Calculated properties

formula & space group & system & method & enthalpy per atom at 1% tensile strain relative to zero strain [meV/atom] & enthalpy per atom at 2.5% tensile strain relative to zero strain [meV/atom] & enthalpy per atom at 5% tensile strain relative to zero strain [meV/atom] & enthalpy per atom at 7.5% tensile strain relative to zero strain [meV/atom] & enthalpy per atom at 10% tensile strain relative to zero strain [meV/atom] & enthalpy per atom at 12.5% tensile strain relative to zero strain [meV/atom] \\
\hline
aluminum arsenide (AlAs) & F-43m, No. 216 & under a constant hydrostatic tension of 2 GPa, in tension along [111], other stresses relaxed, stress and strain counted from the hydrostatic state & r2SCAN meta-GGA & 1.0 & 6.0 & 23.2 & 50.2 & 85.4 & 126.6 \\